4H-SiC (P63mc), holes
functional: r²SCAN + SOC
S (600 K, doping 1e+20 cm⁻³): 302 uV/K
S (600 K, doping 1e+21 cm⁻³): 122 uV/K

Cu3VTe3S (R3m), n-type conduction
functional: HSE06 + SOC
S (600 K, doping 1e+18 cm⁻³): -767 uV/K
S (600 K, doping 1e+19 cm⁻³): -569 uV/K
S (600 K, doping 1e+20 cm⁻³): -372 uV/K
S (600 K, doping 1e+21 cm⁻³): -183 uV/K

Sb3O4F (P21/c), mobile holes (h⁺)
functional: HSE06 + SOC
S (600 K, doping 1e+18 cm⁻³): 638 uV/K
S (600 K, doping 1e+19 cm⁻³): 440 uV/K
S (600 K, doping 1e+20 cm⁻³): 246 uV/K
S (600 K, doping 1e+21 cm⁻³): 88 uV/K

gold(I) sulfide (Au2S) (Pn-3m), n-type conduction
functional: HSE06 + SOC
S (600 K, doping 1e+21 cm⁻³): -68 uV/K

β-gallium(II) sulfide, mobile holes (h⁺)
functional: HSE06 + SOC
S (600 K, doping 1e+21 cm⁻³): 57 uV/K

NdTeCl (P4/nmm), holes
functional: HSE06
S (600 K, doping 1e+21 cm⁻³): 59 uV/K

monoclinic potassium hexachlorostannate, n-type conduction
functional: HSE06 + SOC
S (600 K, doping 1e+21 cm⁻³): -41 uV/K

TlDyS2 (R-3m), n-type conduction
functional: HSE06
S (600 K, doping 1e+18 cm⁻³): -679 uV/K
S (600 K, doping 1e+19 cm⁻³): -481 uV/K
S (600 K, doping 1e+20 cm⁻³): -285 uV/K
S (600 K, doping 1e+21 cm⁻³): -118 uV/K

SnGeTe2 (Pnma), holes
functional: r²SCAN + SOC
remark: The undoped crystal's own electrons and holes change the coefficient by 10 μV/K or more up to 10¹⁸ per cm³ at 300 K, up to 10¹⁹ at 600 K and up to 10²⁰ at 900 K, and the second set's often at heavier doping and lower temperature too. Those values, of which some even have their sign reversed, hang on the gap, and on giving electrons and holes the same relaxation time. r2SCAN usually makes a gap too narrow. HSE06 gives these bands a gap of 0.47 eV
S (600 K, doping 1e+18 cm⁻³): -77 uV/K
S (600 K, doping 1e+19 cm⁻³): 126 uV/K
S (600 K, doping 1e+20 cm⁻³): 204 uV/K
S (600 K, doping 1e+21 cm⁻³): 65 uV/K

Bi2Te2O5(TeO3)2 (P21/c), n-type conduction
functional: r²SCAN + SOC
remark: The electrons are so heavy that they may hop rather than move in bands, which the calculation assumes
S (600 K, doping 1e+18 cm⁻³): -743 uV/K
S (600 K, doping 1e+19 cm⁻³): -545 uV/K
S (600 K, doping 1e+20 cm⁻³): -346 uV/K
S (600 K, doping 1e+21 cm⁻³): -148 uV/K

Bi2Sn3Te2S4 (R-3m), electrons
functional: r²SCAN + SOC
remark: The undoped crystal's own electrons and holes change the coefficient by 10 μV/K or more up to 10¹⁹ per cm³ at 300 K, up to 10¹⁹ at 600 K and up to 10²⁰ at 900 K, and the second set's often at heavier doping and lower temperature too. Those values, of which some even have their sign reversed, hang on the gap, and on giving electrons and holes the same relaxation time. r2SCAN usually makes a gap too narrow. HSE06 gives these bands a gap of 0.12 eV
S (600 K, doping 1e+19 cm⁻³): -3 uV/K

sodium persulfate (Na2S2O8) (P-1), mobile holes (h⁺)
functional: HSE06 + SOC
remark: The holes are so heavy that they may hop rather than move in bands, which the calculation assumes
S (600 K, doping 1e+18 cm⁻³): 837 uV/K
S (600 K, doping 1e+19 cm⁻³): 639 uV/K
S (600 K, doping 1e+20 cm⁻³): 440 uV/K
S (600 K, doping 1e+21 cm⁻³): 241 uV/K